[transition-state theory on r²SCAN+rVV10] model SiOCH: methylated a-SiO2, 2.8 Si-CH3 nm⁻², 1.4 OH nm⁻², reaction O-H* + Co(iPr-amd)2 → O-Co(iPr-amd)* + HiPr-amd (Co(iPr-amd)2 = bis(N,N'-diisopropylacetamidinato)cobalt), 1.45 nm² cell, gas at 10 Pa (remark: not checked against measurements; one patch of a glass that a learned potential made; the slab may have a lower form): E_a,des of the gaseous product at 250 °C (Arrhenius) = 1.12 eV, log10(A_des / s⁻¹) for the gaseous product at 250 °C = 19.5, log10 of the rate coefficient for desorption of the gaseous product in s⁻¹ at 250 °C = 8.7
[transition-state theory on rev-vdW-DF2//r²SCAN+rVV10] bare TiN(100), reaction [C2H5S]* + Ru(tmm)(CO)3 → [C2H5S]Ru(tmm)(CO)2* + CO (Ru(tmm)(CO)3 = tricarbonyl(trimethylenemethane)ruthenium) at a full inhibitor layer of diethyl sulfide (bound by Et2S → C2H5S* + C2H5*; 2.2 per nm²), 1.78 nm² cell, gas at 10 Pa (remark: not checked against measurements; other bonds change too; the separated products may be too high; with estimated vibrations): E_a,des of the gaseous product at 250 °C (Arrhenius) = 0.38 eV, log10 of the rate coefficient for desorption of the gaseous product in s⁻¹ at 250 °C = 12.1
[transition-state theory on HSE06-D3(BJ)//r²SCAN+rVV10] model of the native oxide film on cobalt, wurtzite CoO(0001) with bridging OH at a surface density of 5.7 nm⁻², reaction O-H* + SiMe2(NMe2)2 → O-SiMe2(NMe2)* + HNMe2 (SiMe2(NMe2)2 = bis(dimethylamino)dimethylsilane), 1.40 nm² cell, gas at 10 Pa (remark: not checked against measurements; with estimated vibrations): E_a,des of the gaseous product at 250 °C (Arrhenius) = 0.35 eV, log10 of the rate coefficient for desorption of the gaseous product in s⁻¹ at 250 °C = 13.0
[transition-state theory on r²SCAN+rVV10] F-terminated amorphous Al2O3 (7.2 F nm⁻²), reaction Mo(PhEt)2 → Mo(PhEt)* + PhEt (Mo(PhEt)2 = bis(ethylbenzene)molybdenum), 2.22 nm² cell, gas at 10 Pa (remark: not checked against measurements; a structure isn't fully relaxed; one patch of a glass that a learned potential made; the slab has a lower form): E_a,des of the gaseous product at 250 °C (Arrhenius) = 0.56 eV, log10(A_des / s⁻¹) for the gaseous product at 250 °C = 17.3, log10 of the rate coefficient for desorption of the gaseous product in s⁻¹ at 250 °C = 11.9
[transition-state theory on HSE06-D3(BJ)//r²SCAN+rVV10] amorphous TiO2 (4.1 OH per nm²) after chemisorption of Ru(C6H6)(chd) as O-Ru(C6H6)(chd·H)* at O-H* sites, with no ligand released, reaction Ru(C6H6)(chd·H)* + H2 → RuH(C6H6)* + chd·H2, 1.46 nm² cell, gas at 10 Pa (remark: not checked against measurements; one patch of a glass that a learned potential made): E_a,des of the gaseous product at 250 °C (Arrhenius) = 0.62 eV, log10 of the rate coefficient for desorption of the gaseous product in s⁻¹ at 250 °C = 10.6
[transition-state theory on HSE06-D3(BJ)//r²SCAN+rVV10] Cu2O(100) with 5.6 bridging OH per nm² (a model of copper's native oxide), carrying the product of O-H* + CoCp2 → O-Co(C5H5)* + CpH, reaction Co(C5H5)* + H2 → CoH* + CpH, 1.43 nm² cell, gas at 10 Pa (remark: not checked against measurements; its electronic state is in doubt; the precursor's own reaction is doubtful): E_a,des of the gaseous product at 250 °C (Arrhenius) = 0.89 eV, log10 of the rate coefficient for desorption of the gaseous product in s⁻¹ at 250 °C = 9.7
[transition-state theory on HSE06-D3(BJ)//r²SCAN+rVV10] a-HfO2 with a surface OH coverage of 6.7 per nm², reaction O-H* + Si(nPr)Cl3 → O-Si(nPr)Cl2* + HCl (Si(nPr)Cl3 = trichloro(propyl)silane), 1.19 nm² cell, gas at 10 Pa (remark: not checked against measurements; one patch of a glass that a learned potential made; other bonds change too): E_a,des of the gaseous product at 250 °C (Arrhenius) = 0.25 eV, log10 of the rate coefficient for desorption of the gaseous product in s⁻¹ at 250 °C = 12.6
[transition-state theory on optB88-vdW//r²SCAN+rVV10] amorphous Si3N4 with 4.3 NH2 and 4.3 NH per nm², carrying the product of N-H* + Ru(acac)3 → N-Ru(acac)2* + Hacac, reaction Ru(acac)2* + H2 → RuH(acac)* + Hacac, 2.33 nm² cell, gas at 10 Pa (remark: not checked against measurements; its edge-sharing tetrahedra may be unusually reactive; one patch of a glass that a learned potential made; the slab has a lower form): E_a,des of the gaseous product at 250 °C (Arrhenius) = 1.11 eV, log10 of the rate coefficient for desorption of the gaseous product in s⁻¹ at 250 °C = 6.7
[transition-state theory on optB88-vdW//r²SCAN+rVV10] Si(110) at 1 ML H coverage (one H on every top-layer Si), reaction Si-H* + Hf(MeCp)2Me(OMe) → Si-Hf(MeCp)2(OMe)* + CH4 (Hf(MeCp)2Me(OMe) = methoxo(methyl)bis(methylcyclopentadienyl)hafnium), 1.25 nm² cell, gas at 10 Pa (remark: not checked against measurements): E_a,des of the gaseous product at 250 °C (Arrhenius) = 0.13 eV, log10 of the rate coefficient for desorption of the gaseous product in s⁻¹ at 250 °C = 11.9
[transition-state theory on rev-vdW-DF2//r²SCAN+rVV10] bare Cu(111) slab, reaction [C4H3S]* + Ru(tmm)(CO)3 → [C4H3S]Ru(tmm)(CO)2* + CO (Ru(tmm)(CO)3 = tricarbonyl(trimethylenemethane)ruthenium) at a full inhibitor layer of thiophene (bound by thiophene → C4H3S* + ½ H2; 4.7 per nm²), less one molecule per cell,, 1.48 nm² cell, gas at 10 Pa (remark: not checked against measurements; the separated products may be too high; with estimated vibrations): E_a,des of the gaseous product at 250 °C (Arrhenius) = 0.37 eV, log10 of the rate coefficient for desorption of the gaseous product in s⁻¹ at 250 °C = 10.9
[transition-state theory on rev-vdW-DF2//r²SCAN+rVV10] bare W(110) slab, reaction C11H26NSi* + H2O → C11H27NOSi + H* at a full inhibitor layer of (dimethylamino)dimethyl(octyl)silane (bound by SiMe2(nOct)(NMe2) → SiC11H26N* + CH3*; 1.3 per nm²), 1.48 nm² cell, gas at 10 Pa (remark: r2SCAN+rVV10 missed its lab check on layers' densities and losses; the reference surface relaxed to a lower form): E_a,des of the gaseous product at 250 °C (Arrhenius) = 1.77 eV, log10 of the rate coefficient for desorption of the gaseous product in s⁻¹ at 250 °C = 4.7
[transition-state theory on ωB97M-V//r²SCAN+rVV10] amorphous Ta2O5 with 4.7 OH per nm², functionalized through O-H* + Ru(dmpd)2 → O-Ru(dmpd)* + Hdmpd, dmpd = dimethylpentadienyl, reaction Ru(dmpd)* + H2 → RuH* + Hdmpd, 1.27 nm² cell, gas at 10 Pa (remark: not checked against measurements; one patch of a glass that a learned potential made; the precursor's own reaction is doubtful; the reference surface relaxed to a lower form; the slab has a lower form): E_a,des of the gaseous product at 250 °C (Arrhenius) = 3.27 eV, log10 of the rate coefficient for desorption of the gaseous product in s⁻¹ at 250 °C = -11.3
[transition-state theory on r²SCAN+rVV10] bare Mo(110) slab, reaction C11H19O2* + H2 → Hthd + H* at a full inhibitor layer of 2,2,6,6-tetramethyl-3,5-heptanedione (enol) (bound by Hthd → C11H19O2* + ½ H2; 1.3 per nm²), 1.54 nm² cell, gas at 10 Pa (remark: this method missed its lab check on layers' densities and losses): E_a,des of the gaseous product at 250 °C (Arrhenius) = 2.92 eV, log10(A_des / s⁻¹) for the gaseous product at 250 °C = 20.0, log10 of the rate coefficient for desorption of the gaseous product in s⁻¹ at 250 °C = -8.1
[transition-state theory on r²SCAN+rVV10] hydroxylated rutile SnO2(110), with 4.7 terminal OH and 4.7 bridging OH per nm², reaction O-H* + MoF6 → O-MoF5* + HF, 1.29 nm² cell, gas at 10 Pa (remark: not checked against measurements; other bonds change too; sensitive to the slab's thickness): E_a,des of the gaseous product at 250 °C (Arrhenius) = 0.70 eV, log10(A_des / s⁻¹) for the gaseous product at 250 °C = 15.3, log10 of the rate coefficient for desorption of the gaseous product in s⁻¹ at 250 °C = 8.5
[transition-state theory on r²SCAN+rVV10] amorphous WO3, OH coverage 4.1 nm⁻² (native WOx model), reaction O-H* + MoCl5 → O-MoCl4* + HCl at a full inhibitor layer of acetic acid (bound by AcOH + OH* → C2H3O2* + H2O; 3.4 per nm²), 1.46 nm² cell, gas at 10 Pa (remark: not checked against measurements; a product has no bond to the surface, and might desorb; a surface atom is drawn up, over an unknown barrier; may be too low, as electrons probably enter the slab's coarsely sampled conduction band; one patch of a glass that a learned potential made; with estimated vibrations): E_a,des of the gaseous product at 400 °C (Arrhenius) = 0.27 eV, log10(A_des / s⁻¹) for the gaseous product at 400 °C = 14.7, log10 of the rate coefficient for desorption of the gaseous product in s⁻¹ at 400 °C = 12.7
[transition-state theory on rev-vdW-DF2//r²SCAN+rVV10] bare Ru(0001) slab, reaction C4H11OSi* + H2 → SiMe3(OMe) + H* at a full inhibitor layer of methoxytrimethylsilane (bound by SiMe3(OMe) → SiC4H11O* + ½ H2; 2.5 per nm²), 1.57 nm² cell, gas at 10 Pa (remark: r2SCAN+rVV10 missed its lab check on layers' densities and losses; some of the layer's molecules broke further as it was packed): E_a,des of the gaseous product at 250 °C (Arrhenius) = 0.56 eV, log10 of the rate coefficient for desorption of the gaseous product in s⁻¹ at 250 °C = 12.6